Calculated properties

Crystal	Symmetry	System	Theory	Remark	Result
Cd4ZnS5	I-4	Br substituting for S (next to 4 Cd), 1 in 15	LAK	doubtful: it includes the strain energy of another functional's geometry	substitutional energy 1.1 eV
Pd2B(010) surface	Pnnm	7.6 Å thick layer	HSEsol	doubtful	electronic DOS in a window of about ±0.2 eV centered on the Fermi energy 0.223 states/eV per atom
LiSb3O4Cl2(110) surface	Amm2	7.5 Å thick layer	PBEsol	-	valence band maximum below the vacuum level 6.2 eV
Y3AlN	Pm-3m	Al-site Ge, 1 of 7 replaced	MACE-MPA-0 (machine-learned potential)	-	substitutional energy -0.4 eV
AlB2-type CrB2(11-20) surface	-	7.4 Å thick layer	BLYP	-	net magnetic moment μ 0.1 μ_B/atom
Ba3Mg4Zn4	I-42m	neutral Zn monovacancy, simulation box of 33 atoms	r²SCAN	-	mean outward relaxation of the nearest neighbours around the defect 0.121 Å; maximum host-atom displacement 0.585 Å
NbWGeSi3	P4mm	neutral antisite W on the Nb sublattice, simulation box of 24 atoms	PBEsol	-	electronic DOS in a window of about ±0.4 eV centered on the Fermi energy 0.251 states/eV per atom
GeSiO4	Pmmm	-	PBEsol	-	cell volume per atom 9 A^3/atom
CsCl-type LiPb	-	Pb-site Ag, 1 of 16 replaced	LAK	-	electronic DOS in a window of about ±0.4 eV centered on the Fermi energy 0.319 states/eV per atom
Nb6WCN6	P3m1	Nb-site Ta (site 2 of 6), Ta doping level: 16.7%	r2SCAN+SOC	-	electronic DOS in a window of about ±0.4 eV centered on the Fermi energy 0.127 states/eV per atom
L12 Ni3Fe	Pm-3m	Fe-site Mo, 1 of 8 replaced	rMS-RPBEl	-	electronic DOS in a window of about ±0.4 eV centered on the Fermi energy 0.745 states/eV per atom; spin polarization around the Fermi energy -50.10 %; net spin magnetisation per cell 36.35 Bohr magnetons; maximum spin magnetic moment on a single atom 3.155 Bohr magnetons
Pd3Te2(100) surface	Cmcm	5.8 Å thick layer	PBEsol	-	electronic DOS in a window of about ±0.2 eV centered on the Fermi energy 0.477 states/eV per atom
Rh5CuAl4	P4/mmm	-	SevenNet-l3i5 (machine-learned potential)	-	elastic stiffness c44 85.47 GPa; polycrystalline Poisson's ratio ν (Hill average) 0.365; longitudinal sound speed in the polycrystalline material 5.759 km/s; aggregate shear-wave velocity VS 2.658 km/s; Debye temperature (elastic) 373.8 K
Mg3YSc3	-	(0001)-oriented slab, around 13 Å in thickness, indices relative to the ordered structure's axes	r²SCAN	-	workfunction 3.8 eV
Zr5GeSb3	P6_3/mcm	-	r2SCAN+D3(BJ)-ATM	-	electronic DOS in a window of about ±0.4 eV centered on the Fermi energy 0.445 states/eV per atom
SrCaTi2O6	I-42m	-	mBEEF	-	cell volume per atom 12 A^3/atom